First-principles data

GGA-PBEsol run on Pt₂S₄Se₃Sn₂Te, isolated sheet finished: mixing enthalpy ΔH_mix with respect to SnPtS₂Se₂ and SnPtS₂Te₂ in the same 2D structure = 1.554 meV atom⁻¹